Crystal	Symmetry	Theory	μ₀M_spin [T]
TiCrMn	Imma	r²SCAN with spin–orbit coupling	0.25
monoclinic Mn-Zn-Ga compound Mn₃Zn₂Ga₂	C2/m	r²SCAN with spin–orbit coupling	1.19
tetragonal YFe₂Si₂B	P4/mmm	r²SCAN with spin–orbit coupling	0.48
CoRu3	P-6m2	r²SCAN with spin–orbit coupling	0.39
tetragonal V-Mn-Ga compound VMn₂Ga₅	I4/mmm	r²SCAN with spin–orbit coupling	0.44
cubic francium rubidium iron fluoride Fr₂RbFeF₆	Fm3̄m	r²SCAN with spin–orbit coupling	0.29
cubic Sc-Co-Sn compound ScCo₄Sn	F4̄3m	r²SCAN with spin–orbit coupling	0.98
Zr3Co6Si2	Im-3m	r²SCAN with spin–orbit coupling	0.37
cubic Cr-Mn-Zn compound CrMn₂Zn	Fm3̄m	r²SCAN with spin–orbit coupling	0.84
cubic Nb-Co-Zn compound NbCo₄Zn	F4̄3m	r²SCAN with spin–orbit coupling	0.85
CrFe2Ni	I4/mmm	r²SCAN with spin–orbit coupling	0.63
cubic cobalt indium boride Co₂₁In₂B₆	Fm3̄m	r²SCAN with spin–orbit coupling	1.14